Computed values

(112) slab of tetragonal WSi2 with one P atom substituted at the W site 5.1 Å below its Si-terminated surface
functional: BEEF-vdW on rescaled rev-vdW-DF2 geometries
remark: the same calculation in rev-vdW-DF2 missed its lab check on pure metals
E_form(P_W) with respect to PH3(g) − 3/2 H2(g) and solid W: 3.88 eV

Mo in place of one Si atom 1.9 Å below the Si-terminated PtSi(011) surface, axes b < a < c
functional: BEEF-vdW on rescaled rev-vdW-DF2 geometries
remark: the same calculation in rev-vdW-DF2 missed its lab check on pure metals
E_f(Mo_Si) with respect to solid Mo and Si: 2.42 eV
segregation energy E_seg with respect to the same type of site at a depth of 5.1 Å (negative if this site is favoured): -0.64 eV

one P-for-Si substitution 6.1 Å deep in CoSi2(111) with Si termination
functional: BEEF-vdW on rescaled rev-vdW-DF2 geometries
remark: the same calculation in rev-vdW-DF2 missed its lab check on pure metals; the thin clean slab is slightly more stable with its upper planes slid
E_form(P_Si) with respect to PH3(g) − 3/2 H2(g) and solid Si: -0.05 eV

Al in place of one Ni atom 0.1 Å below the Ni/Si-terminated NiSi(010) surface, axes b < a < c
functional: rev-vdW-DF2
remark: this method missed its lab check on pure metals
substitution energy ΔE_sub (Al source: solid Al, Ni sink: bulk ferromagnetic Ni): 0.37 eV
segregation energy E_seg with respect to the same type of site at a depth of 5.0 Å (negative if this site is favoured): -1.60 eV

substitutional B on the W site in amorphous W2N, averaged over sites
functional: r²SCAN
remark: not checked against measurements; a learned potential made the glass
E_f of the substitutional defect relative to bulk B and bulk W: 0.30 eV

N-terminated (10-11) surface of epsilon-phase TaN containing one F-on-Ta point defect at a depth of 0.6 Å, off-site relaxation of F
functional: BEEF-vdW on rescaled rev-vdW-DF2 geometries
remark: the same calculation in rev-vdW-DF2 missed its lab check on pure metals; metastable, as the impurity lies over 1 eV lower away from the site
F-for-Ta substitutional energy with μ(F) = E(HF, gas) − ½E(H2, gas) and μ(Ta) = E(solid Ta) per atom: -0.11 eV

In_Ir substitutional defect in the outermost plane of the stepped Ir(211) facet
functional: r²SCAN+rVV10 on rescaled rev-vdW-DF2 geometries
remark: the same calculation in rev-vdW-DF2 missed its lab check on pure metals
E_form(In_Ir) with respect to InH3(g) − 3/2 H2(g) and solid Ir: -4.19 eV
segregation energy E_seg with respect to the same type of site at a depth of 4.6 Å (negative if this site is favoured): -2.75 eV

O in place of one Nb atom 3.3 Å below the Si-terminated NbSi2(10-12) surface, O relaxes off the site
functional: BEEF-vdW on rescaled rev-vdW-DF2 geometries
remark: the same calculation in rev-vdW-DF2 missed its lab check on pure metals
substitution energy ΔE_sub (O reservoir: H2O gas minus H2, Nb reservoir: solid Nb): 3.95 eV
segregation energy E_seg with respect to the same type of site at a depth of 4.1 Å (negative if this site is favoured): -0.44 eV

P in place of one Rh atom in the top plane of the Rh(100) surface
functional: r²SCAN+rVV10 on rescaled rev-vdW-DF2 geometries
remark: the same calculation in rev-vdW-DF2 missed its lab check on pure metals
E_form(P_Rh) with respect to PH3(g) − 3/2 H2(g) and solid Rh: -1.88 eV
segregation energy E_seg with respect to the same type of site at a depth of 3.7 Å (negative if this site is favoured): -1.64 eV

As in place of one Cu atom 5.4 Å below the Cu(100) surface
functional: BEEF-vdW on rescaled rev-vdW-DF2 geometries
remark: the same calculation in rev-vdW-DF2 missed its lab check on pure metals
E_form(As_Cu) with respect to AsH3(g) − 3/2 H2(g) and solid Cu: -0.51 eV

Hf in place of one Si atom 1.4 Å below the Si-terminated MnP-type RhSi(011) surface, axes b < a < c
functional: rev-vdW-DF2
remark: this method missed its lab check on pure metals; a whole plane shifted sideways, so it may depend on the slab's size
E_f(Hf_Si) with respect to solid Hf and Si: 0.98 eV

substitutional Hf at the Ta site 0.8 Å below the Si-terminated TaSi2(10-12) surface
functional: BEEF-vdW on rescaled rev-vdW-DF2 geometries
remark: the same calculation in rev-vdW-DF2 missed its lab check on pure metals
E_f(Hf_Ta) with respect to solid Hf and Ta: -0.19 eV
segregation energy E_seg with respect to the same type of site at a depth of 4.2 Å (negative if this site is favoured): -0.26 eV

P in place of one Ru atom 4.3 Å below the Al-terminated RuAl(100) surface
functional: RPBE on rescaled rev-vdW-DF2 geometries
remark: the same calculation in rev-vdW-DF2 missed its lab check on pure metals
E_form(P_Ru) with respect to PH3(g) − 3/2 H2(g) and solid Ru: 1.20 eV

single phosphorus solute atom on a substitutional site 2.1 Å below the (110) surface of molybdenum
functional: RPBE on rescaled rev-vdW-DF2 geometries
remark: the same calculation in rev-vdW-DF2 missed its lab check on pure metals
E_form(P_Mo) with respect to PH3(g) − 3/2 H2(g) and solid Mo: 0.40 eV
segregation energy E_seg with respect to the same type of site at a depth of 4.4 Å (negative if this site is favoured): 0.10 eV

substitutional O at the Ti site 4.2 Å below the Al-terminated γ-TiAl(110) surface, Miller indices refer to the four-atom cell, O relaxes away from the lattice site
functional: r²SCAN+rVV10 on rescaled rev-vdW-DF2 geometries
remark: the same calculation in rev-vdW-DF2 missed its lab check on pure metals; the slab may have a lower magnetic state
substitution energy ΔE_sub (O reservoir: H2O gas minus H2, Ti reservoir: solid Ti): 0.20 eV

Mg in place of one Ir atom 3.5 Å below the Si-terminated IrSi(011) surface, axes b < a < c
functional: RPBE on rescaled rev-vdW-DF2 geometries
remark: the same calculation in rev-vdW-DF2 missed its lab check on pure metals
E_f(Mg_Ir) with respect to solid Mg and Ir: 0.63 eV